Q: What does PBEsol on HSE06 geometries give for a C<sub>N</sub>-Y<sub>Al</sub> pair in w-aluminum nitride (charge 0, spin 1/2, about C3v symmetry, nucleus: N with 4 Al at 1.88 to 1.90 Å, 2.88 Å from the atom with the most spin, mean of 3 alike)?
A: The isotropic hyperfine parameter A<sub>iso</sub> of ¹⁴N is 5.91 MHz, the ¹⁴N anisotropic hyperfine constant b (A∥ = a + 2b) is 2.90 MHz, the ¹⁴N quadrupole coupling constant e²qQ/h is 0.11 MHz and the atomic spin population (Voronoi partitioning) is 0.055 electrons.

Task: estimate the PBEsol on HSE06 geometries result for a Be<sub>B</sub>-V<sub>N</sub> pair in h-boron nitride (at the measured lattice, charge -1, spin 1/2, about C2v symmetry, nucleus: N with 3 B at 1.43 to 1.47 Å, 1.47 Å from the atom with the most spin, mean of 2 alike).
Answer: isotropic hyperfine parameter A<sub>iso</sub> of ¹⁴N -2.90 MHz, ¹⁴N anisotropic hyperfine constant b (A∥ = a + 2b) 0.30 MHz, ¹⁴N quadrupole coupling constant e²qQ/h 0.39 MHz and atomic spin population (Voronoi partitioning) 0.009 electrons